compound & symmetry & system & theory & remark & result \\
\hline
TiTaMnNi & F-43m & - & PET-MAD-S 1.6 (machine-learned potential) & without LO-TO splitting & ω_max(Γ) 256 cm-1 \\
ScSb2O4Cl & P4/mmm & - & PET-OMat-S+D3(BJ) (machine-learned potential) & - & volume 14.5 Å^3/atom \\
Na2La2SSe3 & P3m1 & - & OFR2 & - & harmonic mean of the directional hole effective masses 0.835 mₑ \\
GaAl2PAs2 & Imm2 & - & DFT (LDA) & - & volume 21.6 Å^3/atom \\
BaSn2Te3 & P-3m1 & - & TM & - & harmonic mean of the directional hole effective masses 0.203 mₑ \\
scandium(III) selenide & R-3 & - & DFT-r2SCAN & - & harmonic mean of the directional hole effective masses 0.350 mₑ \\
Pd5Zn & Cmmm & - & DFT-PBEsol & - & lowest zone-center optical phonon frequency (negative if imaginary) 124.4 cm-1 \\
MgSn2O5 & Cmcm & - & B3LYP & - & theoretical E_g (direct) 4.058 eV \\
hexagonal tungsten carbide & - & +2.25% shear strain between [0001] and [11-20] & DFT-r2SCAN & - & near-Fermi-level density of states (DOS, window half-width ≈ 0.2 eV) 0.133 states/eV per atom; E_strain 5.205 meV/atom; σ_shear 7.101 GPa \\
ZrSi2CGe2 & Imm2 & -1.5% biaxial strain in the (100) plane & DFT-PBEsol & - & near-Fermi-level density of states (DOS, window half-width ≈ 0.2 eV) 0.331 states/eV per atom; average in-plane stress (tensile positive) -3.412 GPa \\
Mg2CuGaSe4 & I-42m & - & rSCAN & doubtful: it includes the strain energy of another functional's geometry & formation energy -1.00 eV/atom \\
ScCoH6 & R-3m & - & DFT-r2SCAN & - & effective mass of electrons 0.89 mₑ \\
beta-V2N & P-31m & - & SCAN+rVV10 & - & theoretical band gap E_g 0.00 eV \\
Mo6AlGe & Pm-3 & - & rSCAN & - & near-Fermi-level density of states (DOS, window half-width ≈ 0.4 eV) 0.458 states/eV per atom \\
In3Ga3P4Sb2 & P3m1 & on the lattice of In3Ga3As4Sb2 & DFT-HSE06 & - & theoretical band gap E_g 0.00 eV \\
Cs2NaIrO6 & Fm-3m & - & MACE-MPA-0+D3(BJ) (machine-learned potential) & - & longitudinal wave velocity of the polycrystalline aggregate 3.014 km s⁻¹; transverse sound velocity v_t of the polycrystalline aggregate 1.251 km s⁻¹; Debye temperature Θ_D from the average sound velocity 164.6 K \\